At the GGA-PBE level, a (111) film of Cu (about 8 Å thick, with Pd for the outermost Cu) shows a mean NN distance of 2.562 Å, an out-of-plane distance between the outermost atoms of 6.503 Å and a shortest interatomic distance between a substituted site and the remainder of the film of 2.661 Å. According to DFT-LDA, the (11-20) surface of GaAlO3 (R3c) (4.9 Å film) has a mean NN distance of 1.821 Å, an extent of the slab's atomic coordinates along the surface normal of 4.201 Å and a shortest nearest-neighbor distance of 1.743 Å. According to GGA-PBE, the (11-20) surface of ScAuGe (P63mc) (8.7 Å film) has a mean NN distance of 2.627 Å, an extent of the slab's atomic coordinates along the surface normal of 6.993 Å and a shortest nearest-neighbor distance of 2.570 Å. According to GGA-PBEsol, the (11-20) surface of MnCo (P-6m2) (3.7 Å film) (remark: doubtful) has a mean NN distance of 2.220 Å, an extent of the slab's atomic coordinates along the surface normal of 2.273 Å and a shortest nearest-neighbor distance of 2.085 Å. At the GGA-PBEsol level, the intermetallic MnFe2Co2 (001) surface (C2/m, monoclinic) (4.4-Å-thick slab) shows a mean NN distance of 2.332 Å, an extent of the slab's atomic coordinates along the surface normal of 3.287 Å and a shortest nearest-neighbor distance of 2.307 Å. At the DFT-LDA level, the intermetallic TiAg (100) surface (P4/nmm, tetragonal) (5.7-Å-thick slab) shows a mean NN distance of 2.679 Å, an extent of the slab's atomic coordinates along the surface normal of 4.200 Å and a shortest nearest-neighbor distance of 2.596 Å. According to r²SCAN, the (001) surface of MgO (Fm-3m) (6.3 Å film) has a mean NN distance of 2.088 Å, an extent of the slab's atomic coordinates along the surface normal of 4.243 Å and a shortest nearest-neighbor distance of 2.079 Å. According to GGA-PBE, the L12 PdPt3 (111) surface (11.4-Å-thick slab) has a mean NN distance of 2.784 Å, an extent of the slab's atomic coordinates along the surface normal of 9.290 Å and a shortest nearest-neighbor distance of 2.777 Å.